Calculated properties

* monoclinic HfO2 in P21/c, interstitial F next to interstitial H, net spin 1 μB at charge -1 and 0 μB at charge -2, in a metastable form at charge -1: HSE06 hybrid DFT (remark: one charge is never the lowest (negative U); the pair isn't bound at some charges; the host also self-traps holes; such barriers missed their lab check, and real ones can be far lower) Marcus barrier for valence-band hole capture by the -2 charge state 0.11 eV
* silicon-I, substitutional palladium atom next to the hydrogen interstitial, spin magnetic moments of 0 and 1 μB in charge states +1 and 0, respectively: HSE06 hybrid DFT (remark: other motions may carry the capture; the carrier changes its orbital on the way; such barriers missed their lab check, and real ones can be far lower) Marcus barrier for valence-band hole capture by the 0 charge state 0.22 eV
* β-Si3N4 in P63/m, Al on Si's site, net spin 1 μB at charge 0 and 0 μB at charge -1: HISS (remark: such barriers missed their lab check, and real ones can be far lower) Marcus barrier for valence-band hole capture by the -1 charge state 0.00 eV
* 4H-silicon carbide in P63mc, arsenic-for-silicon substitution next to a carbon vacancy, at the h site of Si and the k site of C, spin moment 1 μB in charge state 0 and 0 μB in charge state -1: HISS (remark: the carrier moves to other atoms on the way, and a lower barrier may exist; such barriers missed their lab check, and real ones can be far lower) Marcus barrier for valence-band hole capture by the -1 charge state 1.93 eV